Calculated properties

When HfTi2CrC2N2 (Cm, #8) ((2+2) SL) is calculated with PBEsol+DMFT, the maximum dynamically screened moment of a d shell in the paramagnetic state is 1.726 Bohr magnetons and the maximum short-time (τ = 0) d-shell moment is 2.430 Bohr magnetons.
We ran PBEsol+DMFT on CrFeSiGe (P4/mmm) (2 + 2 superlattice) and found that its maximum dynamically screened moment of a d shell in the paramagnetic state is 1.989 Bohr magnetons and its maximum short-time (τ = 0) d-shell moment is 2.662 Bohr magnetons.
We ran PBEsol+DMFT on Co2Al2SiGe (P4mm) (1 + 1 superlattice) and found that its maximum dynamically screened moment of a d shell in the paramagnetic state is 0.222 Bohr magnetons, its maximum short-time (τ = 0) d-shell moment is 1.339 Bohr magnetons and its mass enhancement factor is 1.376.
We ran PBEsol+DMFT on Hf6MnInBi (P-6) and found that its maximum dynamically screened moment of a d shell in the paramagnetic state is 0.417 Bohr magnetons, its maximum short-time (τ = 0) d-shell moment is 2.018 Bohr magnetons and its mass enhancement factor is 1.094.
We ran PBEsol+DMFT on triiron aluminide (Pm-3n, #223) and found that its maximum dynamically screened moment of a d shell in the paramagnetic state is 1.384 Bohr magnetons, its maximum short-time (τ = 0) d-shell moment is 2.145 Bohr magnetons and its mass enhancement factor is 3.243.
When FeSrO2 (Cmcm, #63) is calculated with PBEsol+DMFT, the maximum dynamically screened moment of a d shell in the paramagnetic state is 3.820 Bohr magnetons and the maximum short-time (τ = 0) d-shell moment is 3.858 Bohr magnetons.
When GaIr2Mo (P4/mmm, #123) is calculated with PBEsol+DMFT, the maximum dynamically screened moment of a d shell in the paramagnetic state is 0.122 Bohr magnetons, the maximum short-time (τ = 0) d-shell moment is 1.766 Bohr magnetons and the mass enhancement factor is 1.077.
We ran PBEsol+DMFT on Co2TiAsP (P3m1, #156) ((1+1) SL) and found that its maximum dynamically screened moment of a d shell in the paramagnetic state is 0.160 Bohr magnetons, its maximum short-time (τ = 0) d-shell moment is 1.611 Bohr magnetons and its mass enhancement factor is 1.300.
When PtRhFe (I4mm, #107) is calculated with PBEsol+DMFT (remark: not the ground state), the maximum dynamically screened moment of a d shell in the paramagnetic state is 2.242 Bohr magnetons and the maximum short-time (τ = 0) d-shell moment is 2.635 Bohr magnetons.
We ran PBEsol+DMFT on RhIr4 (I4/m, #87) and found that its maximum dynamically screened moment of a d shell in the paramagnetic state is 0.093 Bohr magnetons, its maximum short-time (τ = 0) d-shell moment is 1.282 Bohr magnetons and its mass enhancement factor is 1.038.
When D019 Ti3Sn (P63/mmc) is calculated with PBEsol+DMFT, the maximum dynamically screened moment of a d shell in the paramagnetic state is 0.254 Bohr magnetons, the maximum short-time (τ = 0) d-shell moment is 1.692 Bohr magnetons and the mass enhancement factor is 1.293.
When A15 V3Sn (Pm-3n) is calculated with PBEsol+DMFT, the maximum dynamically screened moment of a d shell in the paramagnetic state is 0.417 Bohr magnetons, the maximum short-time (τ = 0) d-shell moment is 1.960 Bohr magnetons and the mass enhancement factor is 1.433.
When Ir2Ti2Gd (I4/mmm, #139) is calculated with PBEsol+DMFT, the maximum dynamically screened moment of a d shell in the paramagnetic state is 0.134 Bohr magnetons, the maximum short-time (τ = 0) d-shell moment is 1.581 Bohr magnetons and the mass enhancement factor is 1.086.
We ran PBEsol+DMFT on chromium dioxide (R3m, #160) and found that its maximum dynamically screened moment of a d shell in the paramagnetic state is 0.049 Bohr magnetons and its maximum short-time (τ = 0) d-shell moment is 1.758 Bohr magnetons.
We ran PBEsol+DMFT on Rh4La2Si4ON (P4/mmm, #123) ((1+1) SL) and found that its maximum dynamically screened moment of a d shell in the paramagnetic state is 0.058 Bohr magnetons, its maximum short-time (τ = 0) d-shell moment is 1.156 Bohr magnetons and its mass enhancement factor is 1.028.
We ran PBEsol+DMFT on Cr2B (I4/mcm) and found that its maximum dynamically screened moment of a d shell in the paramagnetic state is 0.209 Bohr magnetons, its maximum short-time (τ = 0) d-shell moment is 1.913 Bohr magnetons and its mass enhancement factor is 1.247.